First-principles data

According to r2SCAN+U shifted to the HSE06 gap, orthorhombic CsFePO₄·6H₂O (Imm2, orthorhombic) has a refractive index along the a axis at 589 nm of 1.54, a nb(589 nm) of 1.55 and a refractive index nc at 589 nm of 1.55.

According to r2SCAN+rVV10 shifted to the HSE06 gap, Cs3Er2PuS6 (C2/m) has an index of refraction at 589 nm almost perpendicular to the ab-plane of 2.12, a n (λ = 589 nm, E at 6° to a) of 2.23 and a nb(589 nm) of 2.23.

According to r2SCAN+rVV10 shifted to the HSE06 gap, orthorhombic Ba₃Te₂S (Immm, orthorhombic) has a refractive index along the a axis at 589 nm of 2.46, a nb(589 nm) of 2.45 and a refractive index nc at 589 nm of 2.47.

At the r2SCAN+rVV10 shifted to the HSE06 gap level, rhombohedral KLiGa₂Br₈ (R-3, rhombohedral) shows a refractive index perpendicular to the c axis at 589 nm of 1.89 and a refractive index nc at 589 nm of 1.87.

According to r2SCAN+rVV10 shifted to the HSE06 gap, orthorhombic Tl₂InI₃ (Immm, orthorhombic) has a refractive index along the a axis at 589 nm of 2.81, a nb(589 nm) of 2.83 and a refractive index nc at 589 nm of 2.81.

At the r2SCAN+U shifted to the HSE06 gap level, monoclinic KFeTi₂O₆ (C2/c, monoclinic) shows a n (λ = 589 nm, E at 21° to c) of 1.91, a nb(589 nm) of 1.97 and a n (λ = 589 nm, E at 44° to a) of 2.00.

According to r2SCAN+rVV10 shifted to the HSE06 gap, NaAgSnBr4 (Imma) has a refractive index along the a axis at 589 nm of 2.17, a nb(589 nm) of 2.19 and a refractive index nc at 589 nm of 2.18.

According to r2SCAN+rVV10 shifted to the HSE06 gap, tetragonal Ba₄Ga₄SnSe₁₂ (P-42₁c, tetragonal) has a refractive index perpendicular to the c axis at 589 nm of 2.62 and a refractive index nc at 589 nm of 2.72.

According to r2SCAN+rVV10 shifted to the HSE06 gap, monoclinic TlNiSbS₃ (P2₁/m, monoclinic) has a refractive index n at 11° from [010] (λ = 589 nm) of 2.75, a n (λ = 589 nm, E at 15° to a) of 2.80 and an index of refraction at 589 nm almost perpendicular to the ab-plane of 3.50.

According to r2SCAN+rVV10 shifted to the HSE06 gap, monoclinic C₁₃H₁₁ClO₃ (P2₁, monoclinic) has a refractive index (589 nm, nearly ⊥ bc plane) of 1.82, a n (λ = 589 nm, E at 6° to c) of 1.99 and a nb(589 nm) of 2.04.

At the r2SCAN+rVV10 shifted to the HSE06 gap level, tetragonal RbPaSeS₂ (P4/mmm, tetragonal) shows a refractive index perpendicular to the c axis at 589 nm of 3.67 and a refractive index nc at 589 nm of 3.41.

At the r2SCAN+U shifted to the HSE06 gap level, trigonal K₃UGe₂O₈ (P-3m1, trigonal) shows a refractive index perpendicular to the c axis at 589 nm of 1.81 and a refractive index nc at 589 nm of 1.86.